Within GFN1-xTB (tight binding), Sn2SiGe3 (P3m1, no. 156) ((0001) biaxial strain, ε = -1%) is found to have an E(ε) − E(0) of 1.878 meV/atom and a mean in-plane normal stress in the tension-positive convention of -1.110 GPa.
Within DFT-PBEsol, CsCl-type HgMn (Pm-3m, no. 221) (remark: not the ground state; without LO-TO splitting) is found to have a top zone-centre optical mode of 160 cm^-1.
Within DFT (LDA), ScGe2SbTe5 (P3m1, no. 156) is found to have a direction-averaged hole mass m_h (harmonic mean) of 0.142 mₑ.
HfN (P63/mmc) (-1% biaxial strain in the (0001) plane) was studied in DFT (LDA), where its D(E) averaged from about 0.2 eV below to about 0.2 eV above E_F equals 0.269 states/eV per atom.
Hf2InY2N5 (R-3m, no. 166) was studied in DFT-PBE, where its electron effective mass m* equals 0.23 mₑ.
WSnO5 (I4mm, no. 107) was studied in DFT-PBEsol (remark: doubtful: it includes the strain energy of another functional's geometry), where its ΔH_f equals -1.7 eV/atom.
2H-GaP (shear strain of +1.2% between the [11-20] and [0001] directions) was studied in PET-MAD-S 1.6 (machine-learned potential), where its E(ε) − E(0) equals 0.396 meV/atom and its shearing stress equals 0.513 GPa.
ordered Hf0.5Zr0.5O2 (I-4m2, no. 119) was studied in DFT-PBE, where its theoretical minimum direct band gap equals 4.229 eV.
LaYAl2O6 (I-42m) (+2.4% biaxial strain in the (001) plane) was studied in PET-OMat-S (machine-learned potential), where its E(ε) − E(0) equals 11.18 meV/atom and its mean in-plane normal stress in the tension-positive convention equals 6.629 GPa.
Within DFT (LDA), a two-dimensional structure of ReW2S5Se is found to have a net spin moment of 0.0 Bohr magnetons per atom.
A sheet of TiMoSe2Te2 was studied in DFT-PBEsol, where its mean distance to the closest neighbouring atom equals 2.593 Å, its out-of-plane distance between the outermost atoms equals 3.724 Å, its unit-cell parameter a equals 3.445 Å, its b-axis lattice constant equals 5.954 Å and its average Ti-site bond length (8 nearest neighbors) equals 2.801 Å.
Within DFT-PBE, ZnCaNI (R3m, no. 160) is found to have a ΔH_f of -0.6 eV/atom.
Within DFT-r2SCAN, Al2CuNi (P4/mmm, no. 123) (remark: without LO-TO splitting) is found to have a top zone-centre optical mode of 362 cm^-1.
Within DFT-PBEsol, Mg2TiSiO6 (R3) is found to have an electron effective mass m* of 2.02 mₑ.
Within DFT-PBEsol, ThGeO4 (I41/amd) (-3% uniaxial strain along [100]) is found to have a static ε_r of 14.
Within DFT-PBEsol, Sn3Mg2O5 (I-4m2, no. 119) is found to have a volume per atom of 16 Å³ per atom.
Bi9CoNd5 (P4/n, no. 85) was studied in DFT-PBE (remark: 4f levels left out), where its theoretical lowest unoccupied minus highest occupied band energy on the Brillouin-zone sampling grid (can exceed the band gap, 0 if smaller than 0.1 eV) equals 0.00 eV.
ordered GeS0.5Te0.5 (Cm, no. 8) ((001) biaxial strain, ε = +2%) was studied in DFT-PBEsol (remark: doubtful: the gap is so narrow that the bands may be inverted), where its electron effective mass m* equals 0.14 mₑ.
Within DFT (LDA), PbZnS2 (P4mm, no. 99) (under 1 GPa) (remark: doubtful) is found to have a D(E) averaged from about 0.2 eV below to about 0.2 eV above E_F of 0.165 states/eV per atom.
VCrCN (P4/mmm, no. 123) (in the CrTiCN lattice) was studied in DFT (LDA), where its net spin moment equals 0.2 Bohr magnetons per atom.
Within DFT-PBE, RuCoSc2O6 (C2/m, no. 12) is found to have a volume per atom of 11 Å³ per atom.
ordered Mg0.5Cd0.5SnSb2 (I-4, no. 82) was studied in DFT-PBEsol, where its theoretical band gap E_g equals 0.0 eV.
Within LAK, TaNbP2 (Pmm2) (remark: doubtful: it includes the strain energy of another functional's geometry) is found to have a ΔH_f of -1.0 eV/atom.
Within DFT (LDA), HfSiO4 (P-421m) (at 10 GPa) is found to have a theoretical minimum direct band gap of 3.050 eV.